Crystal	Case	Method	Remark	Quadrupole coupling constant C_Q of ¹¹⁵In [MHz]
InGaZnO4 in a low-density amorphous state at 5.53 g/cm³	In atom (bonded to 4 O; to 5 O without the defect; 3.69 Å from the defect) at interstitial H (charge +1; as a hydroxyl; nearest metals Zn at 2.4 Å, In at 2.6 Å, In at 2.7 Å, Ga at 2.9 Å and In at 3.4 Å)	LAK on r²SCAN geometries	such values missed their lab check, which had only other elements; a learned potential made the glass; includes a lasting rearrangement of the glass; the sign means little, as η is near 1	237